Simulation summary

Calculations on P42/nmc tetragonal ZrO2 containing 3.12% silicon and 3.12% titanium on the metal sites (σ = 0, single SQS configuration, Zr30SiTiO64) with LDA (remark: not checked against measurements) yield a shortest pseudocubic lattice parameter of 5.018 Å, a length of the middle pseudocubic axis of 5.030 Å and a long-axis lattice parameter of the pseudocubic cell of 5.093 Å. Calculations on CF3C(O)2CC(CF3)O(ads) → CC(CF3)O(ads) + CF3C(O)O(ads) on Ir(100) with r2SCAN+rVV10//rev-vdW-DF2 (remark: the same calculation in rev-vdW-DF2 missed its lab check) yield an activation barrier relative to the adsorbed reactant of 0.53 eV.